Formula	Space group	Method	Result
Mg1 Na1 P1	P6₃mc, no. 186	DFT (PBEsol)	volume 24.5 Å³/atom
B3 Cr1 Fe2	Amm2, no. 38	DFT (PBEsol)	density of states within about 0.4 eV of the Fermi level 0.698 states/eV per atom; spin polarisation near the Fermi level -16.67 %; largest spin moment on one atom 1.614 μB